r2SCAN+rVV10 predicts that imiterite (Ag₂HgS₂) has a r2SCAN phonon thermal conductivity in the a direction at room temperature from Boltzmann transport theory of 0.46 W/(m K), a BTE-calculated b-direction phonon thermal conductivity κph at room temperature in r2SCAN of 0.55 W/(m K), a c-axis phonon thermal conductivity κph at room temperature (Boltzmann transport equation, r²SCAN meta-GGA) of 0.48 W/(m K), a Λ50 at room temperature (phonon BTE, r2SCAN) of 1.5 nm, an isotopically pure average lattice thermal conductivity at room temperature (r2SCAN, BTE) of 0.51 W/(m K) and a four-phonon contribution to the total scattering rate of heat-carrying phonons at room temperature (BTE, r2SCAN) of 35.0 %.

r²SCAN gives stannite Cu₂CdSiTe₄ [I4̄2m, no. 121] (temperature: 600, carriers: electrons, doping: 19) a POP share of the total electron scattering rate at 600 K (pure crystal) of 84 %, a Fröhlich scattering rate for electrons in the pristine material at 600 K of 31.1 per ps, an AMSET n-type conductivity at 600 K for n = 10¹⁹ cm⁻³ of 228 S/cm, an electron deformation potential of 5.0 eV, an electronic dielectric constant supplied to AMSET of 10.8 and a low-frequency dielectric constant used as input to AMSET of 12.7.

r²SCAN predicts that Heusler-type trimanganese silicide has a hyperbolic window width ΔE of 0.00 eV, a C*ab of 7, a CIE 1976 lightness (L*) of 73.1, an a* of -2, a color coordinate b* of -7 and a lowest plasma energy Ep over electric-field directions of 3.15 eV.

HSE06 predicts that Sc₃AlO₆ [R3̄, no. 148] has an atomic volume of 11 Å³/atom.

r2SCAN+rVV10 predicts that MgPd₂ [Pnma, no. 62] has a shear modulus of elasticity of 46 GPa and a Young's modulus of 124 GPa.

r²SCAN predicts that La₂NiRhO₆ [P2₁/c, no. 14] has a formation enthalpy of -2.4 eV/atom.

r²SCAN predicts that MgWF₆ [R3̄, no. 148] has a calculated bandgap energy of 0.7 eV.

r²SCAN predicts that Ti3Co5B2 [P4/mbm] has a formation enthalpy of -0.5 eV/atom.

r2SCAN+D4 gives Dy₄Te₃S₄ [C2/m, no. 12] an atomic volume of 27 Å³/atom.

PBEsol predicts that Sr₃Ni₇N₄ [Immm, no. 71] has an atomic volume of 15 Å³/atom.

HSE06 gives wurtzite aluminum nitride a lattice thermal conductivity along the a axis at room temperature from the Boltzmann transport equation with HSE06 of 343.39 W/(m K), a lattice contribution to the thermal conductivity along b at room temperature (Boltzmann transport, HSE06 hybrid functional) of 343.39 W/(m K), a lattice part of the thermal conductivity parallel to c at room temperature (Boltzmann transport theory, HSE06 hybrid DFT) of 312.02 W/(m K), a mean free path above which phonons carry half of the heat at room temperature (Boltzmann transport, HSE06) of 260.1 nm, an average lattice thermal conductivity without isotope scattering at room temperature from the Boltzmann transport equation using HSE06 of 333.25 W/(m K) and a fraction of the scattering of heat-carrying phonons arising from four-phonon (4ph) processes in an HSE06 Boltzmann transport calculation at room temperature of 2.1 %. When AlN (P63mc) is measured, the thermal conductivity is 285 W/(m K) (300 K) and the thermal conductivity is 285 W/(m K) (hexagonal).

HSE06 gives YAlTeO₆ [P3̄1c, no. 163] a lattice thermal conductivity along the a axis at room temperature from the Boltzmann transport equation with HSE06 of 12.70 W/(m K), a lattice contribution to the thermal conductivity along b at room temperature (Boltzmann transport, HSE06 hybrid functional) of 12.70 W/(m K), a lattice part of the thermal conductivity parallel to c at room temperature (Boltzmann transport theory, HSE06 hybrid DFT) of 9.67 W/(m K), a mean free path above which phonons carry half of the heat at room temperature (Boltzmann transport, HSE06) of 45.8 nm, an average lattice thermal conductivity without isotope scattering at room temperature from the Boltzmann transport equation using HSE06 of 11.79 W/(m K) and a fraction of the scattering of heat-carrying phonons arising from four-phonon (4ph) processes in an HSE06 Boltzmann transport calculation at room temperature of 2.4 %.

r²SCAN predicts that strontium orthogermanate [P2₁/c, no. 14] has an atomic volume of 15 Å³/atom.

DD-RSH-CAM with spin-orbit coupling gives gamma-tantalum oxynitride a calculated Eg^dir − Eg (DD-RSH-CAM) of 0.19 eV.

r²SCAN gives the (10-10) surface of NaCa3IrO6 [R-3c] a surface energy of 1.2 J/m².

DD-RSH-CAM with spin-orbit coupling predicts that BaPo [Fm-3m] has a calculated Eg^dir − Eg (DD-RSH-CAM) of 0.56 eV.

r²SCAN gives V₃C [Cmcm, no. 63] an atomic volume of 11 Å³/atom.

r2SCAN+rVV10 predicts that Hg₇Sn [P6̄m2, no. 187] has a density of 12.85 g/cm³, an atomization energy per atom of 1.04 eV/atom and a N(EF) of 0.26 per eV per atom.

HSE06 gives Cu₂ZnSiTe₂Se₂ [P1, no. 1] a calculated bandgap energy of 1.7 eV.

PBEsol gives the (101̄4) face of Hf₄N₃ [R3̄m, no. 166] a surface energy of 2.3 J/m².

r²SCAN gives GaAlTe2 [P-6m2] an atomic volume of 32 Å³/atom.

r²SCAN predicts that BaZrN₂ [P4/nmm, no. 129] has a density of 5.83 g/cm³, an energy above the lowest-energy combination of other phases of -136 meV per atom and an atomization energy per atom of 5.86 eV/atom.

r²SCAN predicts that W2As3 [C2/m] has a K0 of 144 GPa.

r2SCANh predicts that barium tetratitanate [Pmmn, no. 59] has a calculated Eg^dir of 4.41 eV, a calculated energy gap including spin-orbit interaction of 4.15 eV, a density of 4.54 g/cm³ and an energy above the lowest-energy combination of other phases of 8 meV per atom. Measurements on it find a band gap of 3.7 eV and a density of 4.55 g/cm³ (298 K).

r²SCAN gives LuMoO₄ [P1̄, no. 2] a magnetization M of 0.0 μB per atom.

r²SCAN gives CaSi₂O₅ [Pbam, no. 55] a density of 3.84 g/cm³, an energy above the lowest-energy combination of other phases of 141 meV per atom and an atomization energy per atom of 6.24 eV/atom.

r2SCAN+rVV10 predicts that SrZnBi₂ [I4/mmm, no. 139] has a shear modulus of elasticity of 22 GPa and a Young's modulus of 56 GPa.

r²SCAN gives SrMg₂Zn₃ [Cmmm, no. 65] a calculated bandgap energy of 0.0 eV.

r²SCAN gives Zr2CoCuSn2 [P3m1] a formation enthalpy of -0.5 eV/atom.

r²SCAN gives Li5ZnTl [R3m] a formation enthalpy of -0.2 eV/atom.

a photodiode's simulation (drift-diffusion, with HSE06's gap and AMSET on r2SCAN's bands) predicts that Hg3ZrSe2Br6 [P21/c] has a photodetector bandwidth of 0.84 GHz, an efficiency-bandwidth product of 0.84 GHz, a saturation photocurrent density of 117.7 A/cm² and a quantum efficiency under 266 nm illumination of 100 %.

r²SCAN predicts that Sc₃CuGa₃ [C2/m, no. 12] has a resistivity ρ at 300 K of 63 μΩ cm.